Simulation summary

Pb2Cd3SnS6 (P3m1, no. 156)
functional: r²SCAN
directional harmonic mean hole mass ⟨1/mh*⟩⁻¹: 0.464 m₀
50th-percentile optical transition energy: 3.461 eV